Simulation summary

formula  space group  method  remark  dominant Raman peak position (120–400 cm⁻¹ window) [cm-1]
AlTaO4  C2/m  DFT-r2SCAN  with a line 97% as strong at 241 cm⁻¹  283
CaV2O6  C2/m  DFT-r2SCAN  with a line 91% as strong at 137 cm⁻¹  162